Within r²SCAN, a Ga atom (neighbours O at 1.79, 1.87 and 1.94 Å; nearest metal Ga at 3.01 Å; 1.7 Å from the defect) at an O vacancy (charge +1; the missing O was bonded to 3 Ga; nearest metals Ga at 1.5 Å, Ga at 1.7 Å, Ga at 3.0 Å, Ga at 3.2 Å and Ga at 3.6 Å) in amorphous gallium-zinc oxide (5:1 Ga:Zn) (remark: not checked against measurements; a learned potential made the glass; this method's Ga and In couplings were 30 to 70% too small in two measured radicals; the isotropic part lacks core polarization; this form is never the stable one in HSE06) is found to have an A_iso(⁶⁹Ga) of 771 MHz, a smallest-magnitude principal component of the ⁶⁹Ga HFC tensor of 721 MHz, a ⁶⁹Ga hyperfine tensor eigenvalue of second-largest magnitude of 727 MHz and a gallium-69 principal hyperfine parameter A of largest magnitude of 864 MHz.